[SOGGA] orthorhombic NiSiV (Pnma): E_form = -0.7 eV/atom
[r²SCAN] tetragonal MoPd4 (I4/m), under biaxial strain of +3% in the (001) plane: cell parameter a = 6.401 angstrom, lattice constant c = 3.704 angstrom, density = 11.41 g/cm3, mean nearest-neighbor separation = 2.709 angstrom, distance from palladium to the closest atom in its first coordination shell = 2.709 angstrom, longest Pd–neighbour distance in the first coordination sphere = 2.950 angstrom
[r²SCAN+D3(BJ)] monoclinic Br2GaI (C2/m), at 4 GPa: cell parameter a = 11.81 angstrom, length of lattice vector b = 6.973 angstrom, lattice constant c = 7.018 angstrom, density = 4.917 g/cm3, mean nearest-neighbor separation = 2.348 angstrom, distance from gallium to the closest atom in its first coordination shell = 2.257 angstrom
[r²SCAN] monoclinic InTeTl (C2/m): E_form = -0.3 eV/atom
[LDA] hcp cobalt (P6_3/mmc): magnetic moment per atom = 1.6 μ_B/atom [expt.: saturation moment per atom 1.715 μB (hexagonal, near 0 K)]
[GLLB-SC] tetragonal Cl2FSn (I4/mmm), at 2 GPa: average electron effective mass = 0.31 m0
[r²SCAN] tetragonal AgTa (P4/nmm), in the TaPd lattice: electronic density of states near the Fermi level (within about 0.2 eV) = 0.810 states/eV per atom, ⟨vF⟩ = 4.159 10⁵ m/s
[PET-MAD-S 1.6 (machine-learned potential)] hexagonal As2Bi2Hf3Ti (P-6m2): transverse wave speed cT in a polycrystalline solid = 2.285 km/s, Debye temperature from elastic constants = 271.4 K
[HSE] MgHg3S4 (R3m), +4.5% biaxial strain in the (11-20) plane, other dimensions held: calculated Eg^dir = 0.690 eV
[HSE] orthorhombic AgAlCd2Se4 (Pmm2): calculated band gap = 0.6 eV
[r²SCAN+D3(BJ)] Ca3Fe2O5Br2 (I4/mmm): volume per atom = 16 Å3/atom
[r²SCAN+rVV10] trigonal S2Se2Te2W3 (P3m1), at 0.5 GPa: directional harmonic mean hole mass ⟨1/mh*⟩⁻¹ = 1.082 m0